Simulation summary

SbSeI (antimony selenoiodide) (#62), ε_biax = +2.25% in the (001) plane, all other strains zero
functional: r2SCAN+D3(BJ)
calculated minimum direct energy gap: 1.675 eV

RuIn3 (P42/mnm), +1% uniaxial strain along [100]
functional: GGA-PBEsol
calculated minimum direct energy gap: 0.599 eV

barium bismuth oxide Ba2Bi2O5 (#14)
functional: r²SCAN
calculated minimum direct energy gap: 2.391 eV

C4Cl6 (C2/m), at 1.5 GPa
functional: vdW-DF3-opt1
calculated minimum direct energy gap: 3.701 eV

CdO5Te2 (#15)
functional: MS1
calculated minimum direct energy gap: 2.667 eV

C9H5N (#2)
functional: HISS
calculated minimum direct energy gap: 4.279 eV

rubidium cesium niobium oxide Rb2CsNbO4 (#121), applied [001]–[100] shear of +1.5%
functional: evGW0@r2SCAN
calculated minimum direct energy gap: 5.465 eV

Cd4Zn2S3Te3 (Cm), +1% biaxial strain in the (001) plane, other dimensions held
functional: HSE
calculated minimum direct energy gap: 0.996 eV
ΔE vs. the undeformed cell: 1.608 meV/atom
mean in-plane normal stress in the tension-positive convention: 1.149 GPa